r2SCAN run on TlGa5(OH)6F12 [P-1], (010) surface finished: surface energy = 0.62 J/m2
r2SCAN run on Zr₂GaSb₃ [P4̄m2, No. 115], (111)-oriented surface finished: surface energy = 1.07 J/m2
r2SCAN+rVV10 run on Ba₇Zn₂In₄Sn₆Br₂ [R3̄m, No. 166] finished: volume = 33.8 Å³/atom
HSE06 run on Ac₂S₃ [I4̄2d, No. 122] finished: volume = 27.6 Å³/atom
r2SCAN run on Li2MgSe2 [P42/nmc] finished: electronic permittivity by r2SCAN = 4.19
r2SCAN run on YAlHf₂O₇ [Cmcm, No. 63] finished: density = 7.91 g/cm³, energy above competing phases = 26 meV/atom, cohesive energy = 7.38 eV/atom
r2SCAN run on VMo7 [P4/mmm], (312) surface finished: work function = 3.99 eV
r2SCAN run on BaCaCdGa2GeO8 [P3] finished: density = 5.26 g/cm³, energy above competing phases = 48 meV/atom, cohesive energy = 4.93 eV/atom
r2SCAN run on TiBBi [Cmmm, No. 65] finished: net magnetic moment = 0.00 μB/atom
r2SCAN+rVV10 run on Mg3Al2Si3N8 [P21] finished: formation energy = -1.42 eV/atom
r2SCAN run on AgCuO₂ [C2/m, No. 12], neutral V(O), O-rich finished: formation energy = 1.79 eV
r2SCAN+rVV10 run on TlBi₂ [P6/mmm, No. 191], (101̄1)-oriented surface finished: surface energy = 0.44 J/m2
r2SCAN run on Pt₂Ag₃ [R3̄m, No. 166] finished: density = 14.65 g/cm³, energy above competing phases = 1 meV/atom, cohesive energy = 4.06 eV/atom, states at Fermi level = 0.37 per eV per atom
r2SCAN run on RbNa₂Ba₂H₄Br₂F [I4/mmm, No. 139] finished: net magnetic moment = 0.00 μB/atom
r2SCAN+rVV10 run on NbOBr3 [P-421m], (110) surface finished: surface energy = 0.12 J/m2
r2SCAN run on TiV₄O₁₂ [R3̄, No. 148] finished: formation energy = -2.61 eV/atom
r2SCAN run on Mn4NiSb4 [I4/m] finished: bulk modulus = 47 GPa
r2SCAN run on Ta₃AlN [Cmcm, No. 63] finished: bulk modulus = 233 GPa
HSE06+D3 run on AuBSe₂ [I4̄2d, No. 122] finished: volume = 18.1 Å³/atom
r2SCAN run on Sr₂LaV₂O₇ [Cmcm, No. 63] finished: density = 5.79 g/cm³, energy above competing phases = 1 meV/atom, cohesive energy = 6.22 eV/atom
r2SCAN run on K₂Pd₆Si [Fm3̄m, No. 225] finished: formation energy = -0.17 eV/atom
RPA, on RPBE's structures run on Ni₃GaAlSi₄ [Imm2, No. 44], (101)-oriented surface, sites: 2 finished: adsorption energy of H in the RPA = -0.38 eV, adsorption energy of CO in the RPA = -0.50 eV, adsorption energy of H less that of CO in the RPA = 0.12 eV
r2SCAN+rVV10 run on Ru3Rh3Pt4Ge2 [P3m1] (remark: the magnetic order is undecided) finished: largest atomic moment = 0.57 μB, magnetisation = 0.14 T, size of the spin polarisation at Fermi level = 8 %, lead of parallel spins over the best other order = -1 meV per magnetic atom
the study of a defect (r2SCAN, against HSE06's band edges) run on Cu₆AuGa₃Al₄O₁₄ [R3, No. 146], N(O) finished: defect's formation energy in mid-gap, under the growth that favours it = 2.64 eV